When an O atom (bonded to 3 Ga; 3.29 Å from the defect) at an O vacancy holding one H (charge -1; as H on metal; the missing O was bonded to 2 Ga and 2 Zn; nearest metals Ga at 1.4 Å, Ga at 1.7 Å, Ga at 2.1 Å, Ga at 3.0 Å and Ga at 3.6 Å) in amorphous Ga-Zn oxide (Ga:Zn = 5:1) is calculated with r2SCAN meta-GGA (remark: not checked against measurements; a learned potential made the glass; metals trap two of the electrons, and in HSE06 such forms are almost never as stable as charge +1; without the cell's charged background, about 0.2 eV higher per unit of positive charge; with the core hole its sign may differ), the initial-state O 1s binding-energy shift (relative to its element's mean in the defect-free film) is 0.50 eV and the initial-state O 1s binding-energy shift (relative to the same atom without the defect) is 0.33 eV. When diffusion of the Al vacancy along the Σ7 (321)[-111] symmetric tilt grain boundary in CsCl-type RuAl is calculated with r2SCAN meta-GGA (remark: not checked against measurements), the migration barrier (along [-111]) is 2.63 eV and the migration barrier (along [1-45]) is 2.87 eV. When the H-transfer step from adsorbed CH3O to the Ir(211) surface, CH3O* → HCHO* + H* is calculated with r2SCAN+rVV10//rev-vdW-DF2 (remark: not checked against measurements), the reaction energy (each species adsorbed separately) is -0.56 eV. When La-substituted wurtzite GaN (8.33% cation-site substitution) ((0001) film at -2% biaxial strain, one quasi-random Ga44La4N48 cell, single domain) is calculated with r2SCAN meta-GGA (remark: not checked against measurements), the piezoelectric constant e33 is 0.60 C/m², the piezoelectric constant e31 is -0.63 C/m², the piezoelectric constant e15 is -0.47 C/m² and the piezoelectric constant e31,f of a clamped film is -0.81 C/m². When an O vacancy near the interface of monoclinic-phase HfO2(001) on an amorphous SiO2 layer (3.5 Å into the amorphous SiO2 from interface 2, at a site bonded to 2 Si) is calculated with HISS (remark: one site in one model; a metastable level in HSE06; the same calculation in HSE06 missed its lab check), the transition level above valence band of monoclinic HfO2 (+1/0) is 1.67 eV. When TS2 of the aqueous Si(OSiH3)3-OH + H3PO4 + H3O⁺ reaction (Si–O cleavage, cluster model of SiO2) (3 further explicit waters, etchant at 1 mol/L, its parts already together, associative path; at this point: Si-O breaks) is calculated with B3LYP-D4/C-PCM, the Si-O distance (bond to the leaving group) is 2.320 Å and the magnitude of the imaginary frequency is 106 cm-1. When a surface Si atom (bonded to H, Si and 2 Ge; 0.1 Å below the surface's top heavy atom; one of 2 alike) of Si0.5Ge0.5(100)-(2×1), with one H on each dimer atom is calculated with r2SCAN ΔSCF on r2SCAN+rVV10 geometries (remark: one random arrangement of the alloy), the core-level Si 2p3/2 binding energy (from the vacuum level, calibrated to one measured line) is 104.14 eV, the core-level Si 2p3/2 binding-energy shift (relative to the substrate's own line) is 0.19 eV, the initial-state part of the Si 2p3/2 shift (relative to the substrate's own line) is -0.07 eV and the final-state (screening) part of the Si 2p3/2 shift (relative to the substrate's own line) is 0.26 eV. When Cd replacing Ga (CdGa) in GaAs is calculated with r2SCAN with HSE06 band edges (remark: this method missed its lab check), the highest stable charge is 0.00 e and the lowest stable charge is -1 e. When an N atom (in Cl4H2NSi2; bonded to 2 H and Si; accepting an H bond from O, donating an H bond to O) of the adsorbed product of the step O-Si(SiCl3)Cl2* + NH3 → O-Si(SiCl3)Cl(NH2)* + HCl (earlier: Si2Cl6 binds at O-H and loses Cl as HCl; SiCl3 = trichlorosilyl) on α-cristobalite SiO2(101) with 4.9 single silanols per nm² (coverage 0.61 per nm²) is calculated with r2SCAN on r2SCAN+rVV10 geometries (remark: the product may have lower forms), the Bader charge of N (ground state) is -1.64 e, the Bader charge of N (with the core hole, counting its charge) is -1.41 e and the adsorbate's gain of Bader electrons with the core hole (which overstates the charge transfer) is 0.12. When the gas-phase reaction HfCl3(NH2) → HfCl2(NH2) + Cl is calculated with r2SCAN-D4//PBE0-D3(BJ) (remark: not checked against measurements), the bond dissociation enthalpy at 298 K is 506.8 kJ/mol. We ran non-spin-polarized r2SCAN+rVV10//rev-vdW-DF2 in VASP on splitting of CHNH2* into co-products NH2* and CH* on the (0001) face of ruthenium (remark: the same calculation in rev-vdW-DF2 missed its lab check; these minima needn't be the lowest) and found that its forward barrier from the local minimum just before the transition state is 0.882 eV and its reverse barrier from the local minimum just after the transition state is 1.787 eV. When Pt on C's site in C (Fd-3m) is calculated with G₀W₀@r2SCAN + r2SCAN relaxation energies (remark: spin-orbit coupling matters here, and is left out; less sure for a partly filled d or f shell; the host's gap may be too narrow; not converged with the cell's size; not checked against measurements), the transition level above valence band (+1/0) is 2.86 eV. When the gas-phase ion-pair formation e⁻ + MoH(CO)2 → Mo(CO)2⁺ + H⁻ + e⁻ is calculated with B2GP-PLYP-D3(BJ)//ωB97X-D3(BJ) (remark: not checked against measurements), the thermochemical threshold energy at 0 K is 9.34 eV. When an O atom (bonded to 1 Ga and 3 Zn; 2.72 Å from the defect) at an O vacancy holding one H (charge +1; as H on metal; the missing O was bonded to 2 In and 2 Zn; nearest metals Zn at 1.8 Å, Zn at 1.8 Å, In at 2.6 Å, In at 2.7 Å and Ga at 2.8 Å) in a-InGaZnO4 obtained at a quenching rate of 270 K ps⁻¹ is calculated with HSE06 on r2SCAN geometries (remark: such values missed their lab check; a learned potential made the glass; the sign means little, as η is near 1), the quadrupole coupling C_Q of ¹⁷O is -2.99 MHz. We ran ωB97M-V/SMD//B3LYP-D4 with 12 explicit outer waters on [Au(C6H5N3)(H2O)]+ in aqueous media (linear, singlet, ligand bound by 1 ring N, protonated at ring N; ligand, in any protonation state: benzotriazole) and found that its total intrinsic atomic orbital charge on the outer waters is 0.26 e. We ran r2SCAN-D4//ωB97X-D3(BJ) on the gas-phase dissociative ionization e⁻ + InMe2(CH2tBu) → InMe(CH2tBu) + CH3⁺ + 2 e⁻ (remark: not checked against measurements) and found that its thermochemical threshold energy at 0 K is 12.58 eV. When the gas-phase dissociative ionization e⁻ + Mo(C4H6)(CO) → Mo(CO)⁺ + 1,3-C4H6 + 2 e⁻ (ligand: butadiene) is calculated with B2GP-PLYP-D3(BJ)//ωB97X-D3(BJ) (remark: not checked against measurements), the thermochemical threshold energy at 0 K is 9.58 eV. When the surface reaction CHNH_ads → CH_ads + NH_ads on Mo5Si3(110), Si termination is calculated with harmonic transition-state theory on RPBE//rev-vdW-DF2, the log10 of the forward rate constant in s⁻¹ (200 °C) is 2.8, the log10 of the forward rate constant in s⁻¹ (300 °C) is 4.7, the log10 of the forward rate constant in s⁻¹ (400 °C) is 6.0 and the log10 of the backward rate constant in s⁻¹ (300 °C, per site at unit coverages) is -3.1. We ran HSE06 + Boltzmann transport with a constant mean free path on Pd3S (Cmcm) (r2SCAN structure, axes b < c < a) (remark: the same calculation in r2SCAN missed its lab check; the mean Hall coefficient's sign depends on the scattering that is assumed; so anisotropic that a polycrystal's value can lie far from the mean) and found that its ordinary weak-field Hall coefficient at 295 K (negative if electron-like) (field along a) is -7.67 ×10⁻¹⁰ m³/C, its ordinary weak-field Hall coefficient at 295 K (negative if electron-like) (field along b) is -1.49 ×10⁻¹⁰ m³/C, its ordinary weak-field Hall coefficient at 295 K (negative if electron-like) (field along c) is 9.73 ×10⁻¹⁰ m³/C and its ordinary weak-field Hall coefficient at 295 K (negative if electron-like) (averaged over directions) is 0.188 ×10⁻¹⁰ m³/C. We ran RPBE ΔSCF on r2SCAN+rVV10 geometries on a surface Mo atom (bonded to O and 10 Mo, and to C of the adsorbate; 1.1 Å below the adsorbate-free surface's top heavy atom; one of 2 alike) beside reacted HfCp2Me2 (split into C11H13Hf (on O) and CH3 (on Mo)) on (110) surface of molybdenum with a 2×1 superstructure of oxygen in threefold hollows at half-monolayer coverage (coverage 0.89 per nm²) (remark: its lab check passed, but had no case like this; other products may be lower) and found that its core-level Mo 3d5/2 binding energy (from the Fermi level, calibrated to one measured line) is 228.09 eV and its core-level Mo 3d5/2 binding-energy shift (relative to the substrate's own line) is 0.20 eV. We ran ωB97M-V//ωB97X-D3(BJ) on the gas-phase DEA channel Rh(O2CH)2 + e⁻ → Rh(O2CH)⁻ + O2CH (remark: not checked against measurements; a ground state's spin is unsure) and found that its thermochemical threshold energy at 0 K is 3.04 eV. When a C–O defect pair (CSi–ON) in beta-Si3N4 (charge 0, spin 1/2, on the N site with 3 Si at a mean 1.73 Å, about Cs symmetry, nucleus: O with 2 Si at 1.64 Å, part of the defect, 2.79 Å from the atom with the most spin) is calculated with HSE06 hybrid DFT, the principal ¹⁷O hyperfine value (smallest in size) is -0.47 MHz, the principal ¹⁷O hyperfine value (middle in size) is 0.60 MHz, the principal ¹⁷O hyperfine value (largest in size) is 0.61 MHz and the core-polarization part of the isotropic ¹⁷O hyperfine coupling is 0.02 MHz. When a neutral P atom on Si's site in clean germanium-terminated silicon (001) surface, 2×1 (2.36 nm² cell) is calculated with HSE06-D3(BJ)//r2SCAN+rVV10 (remark: r2SCAN+rVV10 missed its lab check; its electronic state is in doubt; may include the trapping of the dopant's carrier), the segregation energy from the ninth atomic layer to the second atomic layer (negative if favourable) is -0.61 eV, the segregation energy from the ninth atomic layer to the third atomic layer (between the dimer rows) (negative if favourable) is -0.10 eV, the segregation energy from the ninth atomic layer to the third atomic layer (under a dimer row) (negative if favourable) is -0.47 eV, the segregation energy from the ninth atomic layer to the fourth atomic layer (between the dimer rows) (negative if favourable) is -0.12 eV, the segregation energy from the ninth atomic layer to the fourth atomic layer (under a dimer row) (negative if favourable) is -0.47 eV and the segregation energy from the ninth atomic layer to the sixth atomic layer (negative if favourable) is -0.14 eV. We ran B2GP-PLYP-D3(BJ)//ωB97X-D3(BJ) on the gas-phase dissociative electron attachment e⁻ + SiMe(SiH3) → SiMe + SiH3⁻ (remark: not checked against measurements) and found that its thermochemical threshold energy at 0 K is 1.29 eV.